Simulation summary

When the molecular O2 interstitial defect in low-density a-InGaZnO4 (4.75 g/cc) (site next to a void, relaxing at q = 0 to triplet O2 with no O–metal bonds) is calculated with HISS (remark: a learned potential made the glass; not checked against measurements, and a related check on crystals missed; one site in one model), the transition level below conduction band (0/-2) is 0.29 eV, the transition level below conduction band (0/-1) is 0.43 eV and the transition level below conduction band (-1/-2) is 0.15 eV.